Calculated properties

C10H10N2O7S2Zn2 (space group C2/c); r2SCAN+rVV10 shifted to the HSE06 gap; refractive index at 589 nm for light polarized at 48° to a 1.71; n_b(589 nm) 1.72; principal refractive index at 589 nm (axis inclined 36° to c) 1.95
KGaZrCl6 (space group P42nm); r2SCAN+rVV10 shifted to the HSE06 gap; ordinary refractive index at 589 nm 1.89; refractive index along the c axis at 589 nm 1.96
Co2OF3 (space group C2/m, #12); r2SCAN+U shifted to the HSE06 gap; n_b(589 nm) 2.16; principal refractive index at 589 nm (axis inclined 10° to c) 2.56; refractive index at 589 nm for light polarized almost perpendicular to the bc plane 2.67
Ag5Cr2F12 (space group C2/m, #12); r2SCAN+U shifted to the HSE06 gap; refractive index at 589 nm in a direction 5° from the b axis 0.61; n(589 nm) nearly ⊥ ab 2.17; refractive index at 589 nm for light polarized at 5° to a 2.65
Tl3LaEr2Te6 (space group C2/m, #12); r2SCAN+rVV10 shifted to the HSE06 gap; n_b(589 nm) 3.42; refractive index at 589 nm for light polarized at 5° to a 3.42; n(589 nm) nearly ⊥ ab 3.47
AgC4N3 (space group Ima2); r2SCAN+rVV10 shifted to the HSE06 gap; n (E ∥ a, λ = 589 nm) 2.09; n_b(589 nm) 1.70; refractive index along the c axis at 589 nm 1.98
CsCdPdBr6 (space group C2, #5); r2SCAN+rVV10 shifted to the HSE06 gap; principal refractive index at 589 nm (axis inclined 3° to c) 2.18; refractive index at 589 nm for light polarized almost perpendicular to the bc plane 2.24; n_b(589 nm) 2.29
Sr3Fe2RhO9 (space group P-3m1); r2SCAN+U shifted to the HSE06 gap; ordinary refractive index at 589 nm 2.14; refractive index along the c axis at 589 nm 3.14
Na2NpGeO6 (space group P42/m, #84); r2SCAN shifted to the HSE06 gap; ordinary refractive index at 589 nm 1.83; refractive index along the c axis at 589 nm 1.77
CsK2CuO2 (space group Pnnm, #58); r2SCAN shifted to the HSE06 gap; n (E ∥ a, λ = 589 nm) 1.85; n_b(589 nm) 1.85; refractive index along the c axis at 589 nm 1.83
SrGa2Cl8 (space group P2/c); r2SCAN+rVV10 shifted to the HSE06 gap; refractive index at 589 nm for light polarized at 5° to a 1.72; n(589 nm) nearly ⊥ ab 1.73; n_b(589 nm) 1.74
Ag5ZnF8 (space group I-4, #82); r2SCAN shifted to the HSE06 gap; ordinary refractive index at 589 nm 3.88; refractive index along the c axis at 589 nm 1.87
K2Pu2ZrSe6 (space group C2/m); r2SCAN+rVV10 shifted to the HSE06 gap; n(589 nm) nearly ⊥ ab 2.23; refractive index at 589 nm for light polarized at 4° to a 2.79; n_b(589 nm) 2.89
Rb2SmInI6 (space group R3, #146); r2SCAN+rVV10 shifted to the HSE06 gap; ordinary refractive index at 589 nm 2.15; refractive index along the c axis at 589 nm 2.10
Bi6CrO12 (space group R-3, #148); r2SCAN shifted to the HSE06 gap; ordinary refractive index at 589 nm 1.14; refractive index along the c axis at 589 nm 3.30
CsRbSr2Bi2 (space group P4mm); r2SCAN+rVV10 shifted to the HSE06 gap; ordinary refractive index at 589 nm 3.22; refractive index along the c axis at 589 nm 3.46
Ho2CuB4O10 (space group P21/c, #14); r2SCAN shifted to the HSE06 gap; n_b(589 nm) 1.78; refractive index at 589 nm for light polarized at 14° to a 1.83; principal refractive index at 589 nm (axis inclined 14° to c) 1.84
NaAgZrSe3 (space group P21/m, #11); r2SCAN shifted to the HSE06 gap; principal refractive index at 589 nm (axis inclined 37° to c) 3.12; refractive index at 589 nm for light polarized at 52° to a 3.38; n_b(589 nm) 3.74
Ta2MoO6 (space group P-31m); r2SCAN+U shifted to the HSE06 gap; ordinary refractive index at 589 nm 2.54; refractive index along the c axis at 589 nm 2.29
C17H20O3 (space group P-1); r2SCAN+rVV10 shifted to the HSE06 gap; refractive index at 589 nm in a direction 22° from the b axis 1.56; refractive index at 589 nm for light polarized at 33° to a 1.75; principal refractive index at 589 nm (axis inclined 37° to c) 1.84
TlAgV2O6 (space group C2/c, #15); r2SCAN shifted to the HSE06 gap; principal refractive index at 589 nm (axis inclined 11° to c) 2.10; n_b(589 nm) 2.28; refractive index at 589 nm for light polarized at 25° to a 2.38
WO2IBr (space group Cc, #9); r2SCAN+rVV10 shifted to the HSE06 gap; index of refraction for 589 nm light polarized perpendicular to the bc-plane 3.05; n_b(589 nm) 3.19; refractive index along the c axis at 589 nm 3.85
vanadium(III) borate (space group P21/m, #11); r2SCAN+U shifted to the HSE06 gap; refractive index at 589 nm for light polarized at 52° to a 1.92; n_b(589 nm) 2.05; principal refractive index at 589 nm (axis inclined 33° to c) 2.14
C15H19NO4S (space group P21, #4); r2SCAN+rVV10 shifted to the HSE06 gap; refractive index at 589 nm for light polarized at 25° to a 1.64; n_b(589 nm) 1.73; principal refractive index at 589 nm (axis inclined 36° to c) 1.77
PbMo2O5(SeO3)2 (space group P-1, #2); r2SCAN+rVV10 shifted to the HSE06 gap; index of refraction for 589 nm light polarized perpendicular to the bc-plane 2.09; principal refractive index at 589 nm (axis inclined 19° to c) 2.30; refractive index at 589 nm in a direction 12° from the b axis 2.32
Sr2SnSbAs (space group P21/m, #11); r2SCAN+rVV10 shifted to the HSE06 gap; refractive index at 589 nm for light polarized at 33° to a 3.46; principal refractive index at 589 nm (axis inclined 16° to c) 4.31; n_b(589 nm) 4.76
RbTlGeOSeS (space group C2/m, #12); r2SCAN+rVV10 shifted to the HSE06 gap; refractive index at 589 nm normal to the ab plane 2.29; n_b(589 nm) 2.36; n (E ∥ a, λ = 589 nm) 2.49
Sc2Zr5O13 (space group R3); r2SCAN shifted to the HSE06 gap; ordinary refractive index at 589 nm 2.16; refractive index along the c axis at 589 nm 2.15
C14H28N2O12Zn (space group P-1, #2); r2SCAN+rVV10 shifted to the HSE06 gap; refractive index at 589 nm for light polarized at 16° to a 1.50; refractive index at 589 nm in a direction 37° from the b axis 1.70; principal refractive index at 589 nm (axis inclined 45° to c) 1.82
NaCa2AcS4 (space group P2/m, #10); r2SCAN+rVV10 shifted to the HSE06 gap; refractive index at 589 nm for light polarized at 35° to a 2.23; n_b(589 nm) 2.25; principal refractive index at 589 nm (axis inclined 16° to c) 2.28
CaAgP (space group P21/m, #11); r2SCAN shifted to the HSE06 gap; n_b(589 nm) 3.36; refractive index at 589 nm for light polarized at 23° to a 4.02; principal refractive index at 589 nm (axis inclined 23° to c) 4.20
BaCuScSe3 (space group P21/m, #11); r2SCAN+rVV10 shifted to the HSE06 gap; refractive index at 589 nm for light polarized at 24° to a 2.80; n_b(589 nm) 2.97; principal refractive index at 589 nm (axis inclined 42° to c) 3.14